Computed values

Calculations on a neutral vacancy on the vanadium sublattice in VIr7 (No. 225) (calculated in a cell of 32 atoms) with rMGGAC yield a DOS near E_F (about ±0.4 eV) of 0.804 states/eV per atom. Calculations on body-centered cubic Ti with WC yield a DOS near E_F (about ±0.4 eV) of 2.297 states/eV per atom. Calculations on a neutral vacancy on the carbon sublattice in Mn4AlSnC2 (No. 187) (calculated in a cell of 32 atoms) with PBEsol (remark: not the ground state) yield a DOS near E_F (about ±0.4 eV) of 0.760 states/eV per atom, a spin polarization near E_F of -5.94 %, a net spin magnetization integrated over the cell of 29.83 Bohr magnetons and a largest on-site spin moment of 2.140 Bohr magnetons. Calculations on Ta3Ni (Pm-3n) with r2SCAN yield a DOS near E_F (about ±0.4 eV) of 0.981 states/eV per atom. With r2SCAN, we obtain for Cu substituting for Zn in PtAu2Zn (P4mm) (1 in 8) a DOS near E_F (about ±0.4 eV) of 0.282 states/eV per atom. Calculations on Ag5Cu3 (No. 25) with HSE06 yield a DOS near E_F (about ±0.4 eV) of 0.239 states/eV per atom. Calculations on FeRuAg2O8 (I-4) with AM05 yield a DOS near E_F (about ±0.4 eV) of 0.357 states/eV per atom, a spin polarization near E_F of 25.75 % and a largest on-site spin moment of 0.811 Bohr magnetons. With HSE12s, we obtain for Sr4Cu4Si7Ge (No. 8) a DOS near E_F (about ±0.4 eV) of 0.279 states/eV per atom. With vdW-DF2, we obtain for TiRuIrSn (No. 119) a DOS near E_F (about ±0.4 eV) of 0.382 states/eV per atom. Calculations on BaSr15 (No. 123) with SOGGA11 yield a DOS near E_F (about ±0.4 eV) of 1.341 states/eV per atom. With r2SCAN, we obtain for Ir2Rh (No. 71) a DOS near E_F (about ±0.4 eV) of 0.985 states/eV per atom. Calculations on Y2TaPt4Ge3 (C222) with PBEsol yield a DOS near E_F (about ±0.4 eV) of 0.574 states/eV per atom. With HISS, we obtain for an aluminum substitutional on cobalt in CoPtO4 (No. 109) (1-in-4 replacement) a DOS near E_F (about ±0.4 eV) of 0.057 states/eV per atom, a spin polarization near E_F of -97.87 %, a net spin magnetization integrated over the cell of 4 Bohr magnetons and a largest on-site spin moment of 0.396 Bohr magnetons. Calculations on Si substituting for Al (next to 12 Al) in NiAl7 (Fm-3m) (1 in 28) with MS-PBEl yield a DOS near E_F (about ±0.4 eV) of 0.404 states/eV per atom. Calculations on Zr2MnCu (No. 123) with r2SCAN yield a DOS near E_F (about ±0.4 eV) of 0.806 states/eV per atom. Calculations on Zn substituting for Cu in TiIr2Cu (P4/mmm) (1 in 8) with HISS yield a DOS near E_F (about ±0.4 eV) of 0.511 states/eV per atom. Calculations on Zr4NiZn3 (No. 123) with WC yield a DOS near E_F (about ±0.4 eV) of 0.794 states/eV per atom. With r2SCAN, we obtain for Be substituting for Au (next to 10 Au and 2 Sn) in Au5Sn (R32) (1 in 20) a DOS near E_F (about ±0.4 eV) of 0.263 states/eV per atom. With MS1, we obtain for a neutral vacancy on the platinum sublattice (next to 10 Pt and 2 Sb) in Pt8Sb (No. 139) (calculated in a cell of 27 atoms) a DOS near E_F (about ±0.4 eV) of 0.872 states/eV per atom. Calculations on TaMo7Ga4C4 (No. 39) (pair in the far arrangement) with HSE06 yield a DOS near E_F (about ±0.4 eV) of 0.442 states/eV per atom. With HSEsol, we obtain for YNi4Zn8 (No. 12) a DOS near E_F (about ±0.4 eV) of 0.381 states/eV per atom. Calculations on a tungsten substitutional on yttrium in Ca3LaY3Te8 (No. 166) (1-in-6 replacement) with HSEsol yield a DOS near E_F (about ±0.4 eV) of 0.278 states/eV per atom. With HSE06, we obtain for a neutral vacancy on the chromium sublattice in TaCrAlC (No. 187) (calculated in a cell of 32 atoms) a DOS near E_F (about ±0.4 eV) of 0.281 states/eV per atom, a spin polarization near E_F of 12.82 % and a largest on-site spin moment of 2.116 Bohr magnetons. Calculations on neutral gallium on the rhodium site in Mg2RhGa (No. 194) (calculated in a cell of 32 atoms) with MS-B86bl yield a DOS near E_F (about ±0.4 eV) of 0.422 states/eV per atom.